Fm-3m BaF2(110) on I-42d CuInTe2(110); r2SCAN+rVV10; work of separation (WoS) 0.533 J/m²; closest atomic contact across the interface 2.16 angstrom; interface dipole potential -1.54 eV